| Crystal | Symmetry | Functional | Average electron effective mass [m0] |
|---|---|---|---|
| Na2Pa2O5Cl2 | I4/mmm | DFT (r2SCAN) | 9.60 |
| CuMgP2O7 | P-1 | DFT (r2SCAN) | 30.00 |